[transition-state theory on optB88-vdW//r²SCAN+rVV10] bare (110) face of molybdenum, reaction Zr(NMe2)4 → C8H23N4Zr* + H* (by C-H scission; Zr(NMe2)4 = tetrakis(dimethylamido)zirconium), lateral cell area 1.12 nm², under 10 Pa of gas (remark: r2SCAN+rVV10 missed its lab check on sticking probabilities; crowded by its periodic images; with estimated vibrations): activation energy for reaction out of the adsorbed state from the Arrhenius equation at 250 °C = 0.36 eV, log10 of the forward rate constant from the adsorbed state (s⁻¹) at 250 °C = 9.8, lg(k_rev/s⁻¹), T = 250 °C = 1.9, log10 of the reactive sticking probability at 250 °C = 0.0
[r²SCAN on r²SCAN+rVV10 geometries] amorphous Si:H at 10 at.% H concentration (cell composition H12Si108), reaction Si-Si + NH3 → Si-NH2 + H-Si of one molecule with one Si-Si bond, at one 2.45 Å bond picked for a low product, with the attacked Si bonded to 1 H and 3 Si, and the leaving Si to 4 Si at angles of 109°, 119° and 122° to the bond (remark: not checked against measurements; a learned potential made the glass; other bonds change too; some cells of the glass have a lower form; the energy may include a settling of the glass): E(pre-reaction complex) − E(empty glass) − E(free molecule) = -1.35 eV